Computed values

K6TaNb5O18 [Pm] by DFT (r2SCAN) => formation energy per atom -2.8 eV per atom
LiCa3YMg3SeS7 [R3m] by DFT-PBEsol => formation energy per atom -1.8 eV per atom
Ni(C4H6N8)(N3)2 [P-1] by DFT (r2SCAN) => formation energy per atom 0.2 eV per atom
AcI3 [P63/m] by r²SCAN+rVV10 => formation energy per atom -1.8 eV per atom